Cr2FeLiMgO8V (P-1) by r2SCAN meta-GGA -> mean atomic volume 10.2 Å^3/atom
AlCo2Te (I4/mmm), (001) slab, slab: large by r2SCAN meta-GGA -> r²SCAN ΔE_ads(F) 0.92 eV
FeGaH2Th (P6_3/mmc) by r2SCAN meta-GGA -> mean atomic volume 13.2 Å^3/atom
Pd2Cu10AgAu11 (P4mm) by r2SCAN meta-GGA -> bulk modulus B0 155 GPa
zincblende CoSe by r2SCAN+rVV10 -> formation energy per atom -0.27 eV/atom; vs experiment: CoSe (P63/mmc): formation enthalpy -14.6 kcal/mol (298 K)
La8O32PdTa6W (P1) by r2SCANh -> formation energy per atom -3.28 eV/atom
AsLaSe4Sr4 (I4/mmm), (001) slab by r2SCAN+rVV10 -> E_vac − E_VBM 3.53 eV
CsO2Sc (R-3m) by r2SCAN meta-GGA -> bulk modulus B0 102 GPa
KZr2N3 (I4/mmm) by HSE06 hybrid DFT -> calculated band-gap energy 2.17 eV
AlGeNdO6Sr (C2/c) by HSE06 hybrid DFT (remark: 4f levels left out) -> calculated smallest valence-to-conduction band separation at the same k-point 5.42 eV, calculated electronic band gap Eg with SOC included 5.42 eV
N6TaY5 (P6_3/mmc) by r2SCAN meta-GGA -> shear modulus 136 GPa, tensile modulus 332 GPa
Sr8Ti7SiO24 (Pm-3m) by r2SCAN meta-GGA -> calculated band-gap energy 2.22 eV
V3Ni9Cu3Zn (P21/m) by r2SCAN meta-GGA -> formation energy per atom -0.16 eV/atom
Cu2MgSSiTe3 (Cm) by DD-RSH-CAM with spin-orbit coupling -> calculated lowest direct band-to-band transition energy minus band gap in DD-RSH-CAM 0.06 eV
CuFe6Cr2Te6 (P-1) by r2SCAN meta-GGA -> magnetic moment 1.61 Bohr magnetons per atom
Zr4Nb4Si8Sb4Se3S (P4mm) by r2SCAN meta-GGA -> formation energy per atom -0.81 eV/atom